formula; space group; case; method; remark; result
rutile germania; -; As(i) defect; r2SCAN with HSE06 band edges; "a lower state may be missing; the guest may have taken a host atom's site; an unsure finite-size correction; the host's gap may be too narrow"; "transition level (5+/3+) above Ev 1.72 eV; transition level (5+/3+) below Ec 2.03 eV"
zinc-blende AlAs; F-43m; Co on Al's site, in its lowest form at each charge; HSE06; not checked against measurements; "acceptor level (0/−) above Ev 0.26 eV; pressure coefficient of the energy separation from the VBM up to the (0/-1) level 8 meV/GPa; pressure derivative of the (0/-1) level depth below the conduction-band minimum -29 meV/GPa"
monoclinic hafnia; -; Si(O) defect, on the 4e site with 3 Hf + 1 O neighbours at a mean 2.19 Å; G0W0 from r2SCAN + r2SCAN relaxation energies; "an unsure finite-size correction; the host's gap may be too narrow; not converged with the cell's size; not checked against measurements"; "transition level (6+/4+) above Ev 2.67 eV; transition level (4+/2+) above Ev 3.48 eV"
substitutional defect S_Se in an unsupported 1T-ZrSe2 sheet one monolayer thick; -; -; r2SCAN+rVV10; such values missed their lab check; "transition level (2+/0) above Ev -0.74 eV; transition level (2+/0) below Ec 1.58 eV; (+2/0) charge transition level relative to the vacuum level -6.73 eV"
Si on Se's site in free-standing monolayer 2H-MoSe2; -; -; HSE06; such values missed their lab check; "acceptor level (0/−) above Ev 1.15 eV; acceptor level (0/−) below Ec 0.82 eV; (0/-1) charge transition level relative to the vacuum level -4.57 eV"
monoclinic GaAl7N8 (gallium aluminum nitride); No. 8; Cr(i) defect, an ordered alloy; HSE06; "a lower state may be missing; less sure for a partly filled d or f shell; the host's gap may be too narrow; this method missed its lab check"; "triple donor level (3+/2+) above Ev 1.72 eV; triple donor level (3+/2+) below Ec 3.51 eV; double donor level (2+/+) above Ev 2.84 eV; double donor level (2+/+) below Ec 2.39 eV; donor level (+/0) above Ev 4.16 eV; donor level (+/0) below Ec 1.06 eV"
CuAu-ordered AlGaAs2; -; Cl(As) defect, an ordered alloy; G0W0 from r2SCAN + r2SCAN relaxation energies; "not converged with the cell's size; not checked against measurements"; transition level (2+/0) above Ev 1.33 eV
an adatom of Cl on free-standing monolayer 1T-SnS2; -; -; r2SCAN+rVV10 + SOC; such values missed their lab check; "transition level (+/−) above Ev 1.32 eV; transition level (+/−) below Ec 0.64 eV; (+1/-1) charge transition level relative to the vacuum level -5.79 eV"
C atom at an interstitial site inside a suspended 2H-MoTe2 monolayer; -; -; dielectric-dependent range-separated hybrid r2SCAN; such values missed their lab check; "double donor level (2+/+) above Ev 0.10 eV; double donor level (2+/+) below Ec 1.80 eV; (+2/+1) charge transition level relative to the vacuum level -5.29 eV; donor level (+/0) above Ev 0.46 eV; donor level (+/0) below Ec 1.45 eV; (+1/0) charge transition level relative to the vacuum level -4.94 eV"
rhombohedral LaAlO3; R-3c; Mg on Al's site, in its lowest form at each charge; DD-r2SCAN; not checked against measurements; donor level (+/0) above Ev 0.62 eV
GaN (gallium nitride); -; nearest-neighbor Vac(N)–Vac(Ga) pair, net spin 1 μB at charge +1 and 0 μB at charge 0; DD-r2SCAN; -; "donor level (+/0) above Ev 1.53 eV; donor level (+/0) below Ec 2.16 eV"
4H-silicon carbide; -; Cl(C) defect, in its lowest form at each charge; DD-r2SCAN; "its two charges lie on unlike sites or axes; not checked against measurements"; "triple donor level (3+/2+) above Ev 1.87 eV; pressure coefficient of the energy separation from the VBM up to the (+3/+2) level 7 meV/GPa; pressure derivative of the (+3/+2) level depth below the conduction-band minimum -4 meV/GPa"